formula & system & method & remark & result \\
\hline
α-cristobalite SiO2(101) surface with 4.9 single silanol groups per nm² & band of the antisymmetric Hf-O stretch of OH bonded to Hf (one mode per cell) at the reacting site before the step Hf-O-H* + Hf(NMe2)4 → Hf-O-Hf(NMe2)3* + HNMe2 (earlier: HfCl4 binds at O-H and loses Cl as HCl, then H2O replaces the grafted group's Cl with OH, releasing HCl (three times)), 1.6 nm² cell & r2SCAN+rVV10 & not checked against measurements; less sure, as it couples to atoms that were held & infrared intensity (per cell, field normal to the surface) 0.8 km/mol \\
amorphous HfO2 surface carrying 6.7 × 10¹⁴ OH/cm² & band of the torsion of OH bonded to Hf (mixed with the antisymmetric Hf-O stretch of OH bonded to two Hf; the lower in wavenumber of 2 such; one mode per cell), 1.2 nm² cell & DFT-PBEsol & not checked against measurements; one small patch, and a learned potential made the glass; less sure, as it couples to atoms that were held & infrared intensity (per cell, field normal to the surface) 37 km/mol \\
bare Ir(111) & band of the symmetric Ir-Si stretch of SiH bonded to three Ir (one mode per cell) at the reacting site after the step SiH3* → SiH2* + H* (earlier: SiH4 dissociates at its bond to H), 1.0 nm² cell & DFT-PBEsol & not checked against measurements; one H had left the Si atom beforehand, which the equation doesn't show; the product may have lower forms & infrared intensity (per cell, field normal to the surface) 5.6 km/mol \\
otherwise H-terminated Si(110) & band of the bend of GeH bonded to Ge and two Si (mixed with the wag of AsH2 bonded to Ge; 2 modes per cell) at the reacting site after the step AsH3(g) → AsH2* + H* (at two bonded surface atoms (bare Ge and bare Ge)), 1.3 nm² cell & DFT-PBEsol & not checked against measurements; the product may have lower forms; rough, from few k-points & infrared intensity (per cell, summed over both in-plane directions) 380 km/mol \\
bare β-Si3N4(0001) & band of the rock of CH3 bonded to Si (the 2nd highest in wavenumber of 3 such; 3 modes per cell) at the reacting site after the step SiMe3(NMe2) → SiMe3* + NMe2*, 1.5 nm² cell & r2SCAN+rVV10 & not checked against measurements; the product may have lower forms & infrared intensity (per cell, field normal to the surface) 24 km/mol \\
uncovered (110) face of molybdenum & band of the symmetric Mo-Si stretch of SiH bonded to three Mo (2 modes per cell) at the reacting site after the step Si2H6 → SiH3* + SiH3*, 1.1 nm² cell & rev-vdW-DF2 & not checked against measurements; the product may have lower forms & infrared intensity (per cell, field normal to the surface) 5.0 km/mol \\